DFT results

According to r²SCAN+rVV10, the reaction OH* + aniline → NHPh* + H2O on OH-terminated wz-CoO(0001), 5.7 bridge-bonded OH per nm², a model for cobalt's native oxide (surface cell area 1.40 nm²) (remark: not checked against measurements) has a reaction energy (from the separated reactants to the adsorbed products) of -0.79 eV, a reaction energy (from the separated reactants to the separated products) of 0.09 eV and a desorption energy of the gaseous product of 0.88 eV.
At the DFT-r2SCAN level, the Au–vacancy pair moving on the Rh sublattice in rhodium metal (path: the lowest for long-range travel) shows a migration barrier of 1.91 eV.